DFT results

| compound | symmetry | system | theory | migration barrier for vacancy-mediated Mg diffusion [eV] |
|---|---|---|---|---|
| Mg2NF | I41/amd | ion: Mg, by: vacancy, directions: 1 | r2SCAN (on a learned potential's structures, which DFT didn't relax again where its forces were small, with any size correction from that potential's own relaxations) | 0.56 |